Calculated properties

Calculations on the CeB2(11-22) surface in P6/mmm, no. 191 with r2SCAN yield a work function of 2.66 eV.